Simulation summary

Formula, Symmetry, System, Theory, Remark, Result
"MFM capacitor at V = 0 (film: Pca21 Hf₀.₅Zr₀.₅O₂ (001), both electrodes: TiN (111) with Ti termination)", -, "8 cation planes thick, ordered alloy, rock-salt TiN strained to fit the film, abrupt single-domain model, polarization counted from cubic fluorite, with Mo in place of the metal of the electrode's first plane at its top interface, polarized toward the top interface, at the interface that the polarization points toward", r2SCAN+rVV10, not checked against measurements, interface distance d from the film's terminal cations to the electrode's first atomic layer 2.51 Å; buckling of the interfacial electrode plane 0.41 Å; σ_Bader (electrode half next to the interface) 0.26 e/nm²; average atoms-in-molecules (AIM) charge q(O) of the film's outermost oxygen -1.27 e; greatest out-of-plane protrusion of the film's O atoms past its interfacial cation layer 1.19 Å
germanium, Fd3̄m, "cleavage on the (111) plane, interlayer spacing 2.46 Å at the cleavage plane", r2SCAN meta-GGA, -, cohesive stress at a rigid separation of 1.4 Å 10.7 GPa; cohesive stress at a rigid separation of 1.9 Å 3.97 GPa; cohesive stress at a rigid separation of 2.6 Å 0.97 GPa; cohesive stress at a rigid separation of 3.6 Å 0.21 GPa